Calculated properties

NaMgCuF6 (space group No. 149) by HSE06 hybrid DFT -> calculated energy band gap 4.19 eV